Calculated properties

Within HSE06, Na2LuYO4 (C2/c, monoclinic) is found to have a formation energy of -2.9 eV/atom. Within r2SCAN, Mn2Cl3 (F-43m, cubic) is found to have a formation energy of -1.2 eV/atom. Cr2O3F (P1) was studied in r²SCAN+U, where its formation energy equals -2.3 eV/atom. Within r²SCAN+U+rVV10, NiCrO3 (R3c) is found to have a formation energy of -1.7 eV/atom.